First-principles data

Cs2AgCuBr6 (I4/mmm)
functional: HISS+SOC
theoretical direct band gap: 0.984 eV